{"compound": "2H-WSSe", "space_group": "P63mc", "system": "sheet, 2 layers", "method": "DFT-PBE", "remark": "doubtful", "E_vac − E_VBM [eV]": 4.17}
{"compound": "tetragonal S4 V5(110) surface", "space_group": "I4/m, No. 87", "system": "18.8 Å slab", "method": "DFT-PBEsol", "surface energy σ [J/m²]": 1.08}